Simulation summary

Formula; Space group; System; Theory; Mean density of states in a window of roughly ±0.4 eV centred on EF [states/eV per atom]
Nb2CSe2; -; 2D form; r2SCAN; 0.233
Ca5Bi3O; Fmmm; -; PBEsol; 0.239